Computed values

When dissociation of adsorbed CH₃CHCH₂ into CH₂CHCH₂* and H* on Si-terminated CoSi₂(111) is calculated with optB88-vdW//rev-vdW-DF2 (remark: not checked against measurements), the reaction energy relative to isolated adsorbed species, without coadsorbate interactions is -0.05 eV.
When the reaction Ru(Me-amd)(CO)* → Ru(CO)* + Me-amd* on Ru(10-11) (Me-amd: N,N'-dimethylacetamidinate) is calculated with optB88-vdW//rev-vdW-DF2 (remark: this method puts whole depositions too far uphill; close to its periodic image, so may depend on the cell's size), the reaction energy relative to isolated adsorbed species, without coadsorbate interactions is -0.24 eV.
We ran RPBE//r²SCAN+rVV10 on the etch step (*O)2SiF2 + HCl(g) + H2O(g) → (*O)SiClF2 + *OH + H2O(g) (HCl breaking the Si-O back bond, with H2O as the proton's relay) on OH-terminated α-quartz SiO₂(0001) (geminal silanols, 9.7 OH/nm²) (1.44 nm² surface cell) (remark: not checked against measurements) and found that its E_rxn (non-interacting products minus non-interacting reactants) is 1.16 eV, its ΔE_rxn (separated reactants → separated products, best site found) is 0.71 eV and its energy of the adsorbed products relative to the separated reactants is 1.09 eV.
When the reaction ScCpCl* → ScCl* + (Cp)* on Sc/Si-terminated ScSi(010) (axes c < a < b) is calculated with optB88-vdW//rev-vdW-DF2 (remark: this method puts whole depositions too far uphill; the program warned about an electronic state), the reaction energy relative to isolated adsorbed species, without coadsorbate interactions is 0.98 eV.